With r2SCAN+U, we obtain for Tl3Cu2HgF9 (C2) a Cu spin moment magnitude (with SOC) of 0.79 μ_B. With r2SCAN, we obtain for Au1 Pd4 Pt1 (P4/mmm) a Pt spin moment magnitude (with SOC) of 0.43 μ_B and a net spin magnetisation including spin-orbit coupling of 1.50 μB per formula unit. Calculations on Sr2FeTaO6 (Fm-3m) with r2SCAN+U yield a Fe spin moment magnitude (with SOC) of 4.02 μ_B. With r2SCAN+rVV10, we obtain for Pu2Br2Cl3 (C2/m) a Pu spin moment magnitude (with SOC) of 4.96 μ_B and a net spin magnetisation including spin-orbit coupling of 10.72 μB per formula unit.